DFT results

[finite-field PBEsol] α-cristobalite SiO2(101) with 4.9 single silanols per nm², those unreacted O-H bonds that were held in place (3 per cell) around the step O-SiMe3* + AlMe3 → O-AlMe2* + SiMe4 (earlier: SiMe3(NMe2) binds at O-H and loses NMe2 as HNMe2), 1.6 nm² cell (remark: not checked against measurements; the product may have lower forms; each bond is taken as a local mode): total IR intensity of their stretching modes after the reaction step (electric field normal to the surface) = 27 km/mol
[PBEsol on HSE06 geometries] HfO2 (Pca21), Ta on Hf's site, charge 0, spin 1/2, about C1 symmetry, nucleus: Hf with 7 O at 2.04 to 2.23 Å, 3.5 Å from the atom with the most spin (remark: the electron may be partly the host's own): spin-up minus spin-down electron count in the atom's Voronoi cell = 0.006 electrons